Simulation summary

Within HSE06, H$_{i}^{×}$ in Li$_{2}$PtF$_{6}$ (P4$_{2}$/mnm) (periodic cell with 36 atoms) is found to have a theoretical widest gap near the Fermi level of 2.510 eV, a theoretical gap between filled and empty levels of 0.000 eV, a net spin moment of the cell of 1 μB and a largest spin moment on one atom of 0.361 μB.

Within r²SCAN+D3(BJ), Ti$_{Nb}$ (site 1 of 2) in HfNb$_{3}$C$_{4}$ (Cmmm) (sublattice concentration 1/12) is found to have a density of states within about 0.4 eV of the Fermi level of 0.312 states/eV per atom.

Within HSEsol+SOC, a (1 0 0)-oriented surface of WPt$_{3}$ (Pmmn) (d$_{slab}$ = 9.1 Å) is found to have a theoretical band gap of 0.00 eV.

Within r2SCAN, Ni$_{Si}^{×}$ (8-fold site) in Co$_{4}$NiSi$_{5}$ (P4/m) (30-atom supercell, elemental reference states) (remark: doubtful: the run may have ended in a false, metastable or unconverged electronic or spin state) is found to have a formation energy of -1.01 eV.

Ag$_{2}$GaAlO$_{4}$ (I$\bar{4}$) was studied in MACE-MPA-0 (machine-learned potential), where its formation energy equals -1.66 eV/atom.

AgBiSTe (P4/nmm) was studied in PBEsol, where its formation energy equals -0.16 eV/atom.

Cu$_{Ni}$ in PdNi$_{2}$Ge$_{4}$ (R$\bar{3}$m) (sublattice concentration 1/8) was studied in r2SCAN, where its lattice constant a equals 3.824 Å, its lattice constant c equals 25.40 Å, its mean distance from the doped site to its 8 nearest neighbours equals 2.502 Å and its change in volume per atom equals 0.835 %.

Within PBEsol, a (10$\bar{1}$0)-oriented surface of Rh$_{7}$Pt$_{2}$ (P$\bar{3}$1m) (d$_{slab}$ = 8.1 Å) is found to have a surface energy of 2.73 J/m2.

V$_{C}^{×}$ (next to 3 Si and 1 Sn) in SnSi$_{6}$C$_{2}$Ge$_{5}$ (P1) (periodic cell with 28 atoms) was studied in AM05, where its density of states within about 0.4 eV of the Fermi level equals 0.207 states/eV per atom.

Nb substituting for Si (site 1 of 2) in two-layer pseudowollastonite (CaSiO3) (C2/c) (1 in 6) was studied in r2SCAN (remark: doubtful: two programs disagree under PBEsol), where its largest spin moment on one atom equals 0.443 μB.

Ge substituting for Cu in Ca2CuO3 (Immm) (1 in 5) was studied in optB88-vdW, where its density of states within about 0.4 eV of the Fermi level equals 0.178 states/eV per atom.

Within HSE06, V$_{As}^{×}$ (4-fold site) in LaCuCdAs$_{2}$ (P3m1) (periodic cell with 45 atoms) is found to have a theoretical widest gap near the Fermi level of 0.784 eV and a theoretical gap between filled and empty levels of 0.000 eV.